Calculated properties

Crystal  Symmetry  System  Functional  Remark  Result
decomposition of HCO* into CO* and H* over Ni/Si-terminated NiSi(010) (lattice constants ordered b < a < c)  -  -  harmonic transition-state theory on r2SCAN+rVV10//rev-vdW-DF2  the same calculation in rev-vdW-DF2 missed its lab check on barriers  log10 of the forward rate constant in s⁻¹ (200 °C) 1.5; log10 of the forward rate constant in s⁻¹ (300 °C) 3.6; log10 of the forward rate constant in s⁻¹ (400 °C) 5.1; log10 of the backward rate constant in s⁻¹ (300 °C, per site at unit coverages) 5.1
one Sr atom on free-standing monolayer h-BN with a 21.8° tilt boundary of pentagons and heptagons, with B-B bonds  -  where it lands from above, in a periodic sheet of 96 atoms  HSE06+rVV10 on r2SCAN+rVV10 geometries  the cell has a second, opposite boundary  highest filled level relative to the vacuum (on the atom's side) -3.41 eV; lowest empty level relative to the vacuum (on the atom's side) -2.33 eV
ReBr2⁻ + Br dissociation channel of electron attachment to an isolated ReBr3 molecule  -  -  CCSD(T)//ωB97X-D3(BJ)  not checked against measurements  thermochemical threshold energy at 0 K 0.28 eV
aqueous half-reaction [Ti(OH)(H2O)5]³⁺ + H⁺ + e⁻ ⇌ [Ti(H2O)6]³⁺  -  -  ωB97M-V/SMD//B3LYP-D4 with 12 explicit outer waters  the method's mean absolute error on like measurements is 0.19 V  standard reduction potential vs SHE 0.51 V
splitting of chemisorbed NbBr3 into adsorbed NbBr2 and a bromine adatom on Si-terminated NbSi2(10-12)  -  -  harmonic transition-state theory on rev-vdW-DF2  this method missed its lab check on barriers; the surface itself rearranges  log10 of the forward rate constant in s⁻¹ (200 °C) 9.0; log10 of the forward rate constant in s⁻¹ (300 °C) 9.7; log10 of the forward rate constant in s⁻¹ (400 °C) 10.2; log10 of the backward rate constant in s⁻¹ (300 °C, per site at unit coverages) 8.6
the reaction SiHCl* → SiH* + Cl* on Si-terminated Mo5Si3(110)  -  -  harmonic transition-state theory on r2SCAN+rVV10//rev-vdW-DF2  the same calculation in rev-vdW-DF2 missed its lab check on barriers  log10 of the forward rate constant in s⁻¹ (200 °C) 3.4; log10 of the forward rate constant in s⁻¹ (300 °C) 5.0; log10 of the forward rate constant in s⁻¹ (400 °C) 6.1; log10 of the backward rate constant in s⁻¹ (300 °C, per site at unit coverages) 1.7
the gas-phase dissociative ionization e⁻ + O2CH → CO2 + H⁺ + 2 e⁻  -  parent molecule: the neutral radical of the formato ligand  CCSD(T)//ωB97X-D3(BJ)  not checked against measurements  thermochemical threshold energy at 0 K 12.97 eV
amorphous Si3N4 with 4.3 NH2 and 4.3 NH per nm²  -  reaction N-H* + Hf(NMe2)4 → N-Hf(NMe2)3* + HNMe2 (first ligand exchange), periodic surface cell, 1.16 nm²  r2SCAN+rVV10  this method missed its lab check on barriers; a more strongly bound state lies off this path; its edge-sharing tetrahedra may be unusually reactive; one patch of a glass that a learned potential made  activation barrier (from the adsorbed state) 0.40 eV
dissociative (e,2e) ionization of gas-phase Rh(NO) to NO⁺ and neutral Rh  -  -  CCSD(T)//ωB97X-D3(BJ)  not checked against measurements; some of this molecule's thresholds have a large triples correction; a ground state's spin is unsure; an atom's spin-orbit lowering may be too small  thermochemical threshold energy at 0 K 12.00 eV
hydroxylated m-ZrO2(-111) with 4.5 bridging OH/nm²  -  reaction O-H* + Hf(MeCp)2Me(OMe) → O-Hf(MeCp)2(OMe)* + CH4 (Hf(MeCp)2Me(OMe) = methoxo(methyl)bis(methylcyclopentadienyl)hafnium), simulation cell cross-section 1.33 nm²  HSE06-D3(BJ)//r2SCAN+rVV10  r2SCAN+rVV10 missed its lab check on barriers; includes a rearrangement of the surface; other bonds change too  activation barrier (from the adsorbed state) 0.69 eV
a-InGaO (In:Ga = 3:1)  -  O atom (bonded to 4 In; to 3 In without the defect; 3.99 Å from the defect) at interstitial H (charge -1; as H on metal; nearest metals In at 1.8 Å, In at 1.9 Å, Ga at 2.8 Å, Ga at 3.2 Å and In at 3.5 Å)  LAK on r2SCAN geometries  such values missed their lab check; a learned potential made the glass; usually not the lowest form at this charge  quadrupole coupling C_Q of ¹⁷O -2.65 MHz
α-Al2O3  R-3c, no. 167  interstitial carbon, spin magnetic moments of 0 and 1 μB in charge states 0 and -1, respectively  HISS + one-dimensional multiphonon theory with HSE06 coupling  a lower electronic state was found; depends on where the coupling is taken; such values missed their lab check badly, and real capture can be far faster  direct multiphonon capture cross-section at 300 K (electron capture at charge 0) 4.7e-21 cm²